DFT results

Calculations on hexagonal MoSeTe in No. 187 with rev-vdW-DF2 yield a lattice parameter a of 3.416 angstrom and a unit-cell edge length c of 13.54 angstrom.
Calculations on Mg_{Ag} (site 1 of 3) in trigonal Li3Ag3Cl5Br in No. 156 (1 out of 9) with PBEsol yield a lattice parameter a of 3.720 angstrom, a unit-cell edge length c of 19.02 angstrom, an average nearest-neighbor distance at the 6-coordinate dopant site of 2.640 angstrom and a relative change in volume per atom of 1.131 %.
With PBEsol, we obtain for Hf_{Zr} in tetragonal ZrV2 in No. 141 (biaxial ε∥ = -1.2% on (001), 25% Hf) a lattice parameter a of 5.068 angstrom, a unit-cell edge length c of 7.417 angstrom, an average nearest-neighbor distance at the 16-coordinate dopant site of 3.030 angstrom and a relative change in volume per atom of -0.276 %.
Calculations on Ta substituting for Pa in Pa in Fm-3m (1 in 27) with r2SCAN yield a lattice parameter a of 4.636 angstrom, an average nearest-neighbor distance at the 12-coordinate dopant site of 3.238 angstrom and a relative change in volume per atom of -0.977 %.